Calculated properties

When Ba3Sr2Mg2Au4 (space group P-3m1) is calculated with r²SCAN+rVV10, the theoretical monolayer band gap is 0.00 eV. When TlRhF6 (space group C2/m) is calculated with hybrid DFT (HSE06), the theoretical monolayer band gap is 2.91 eV.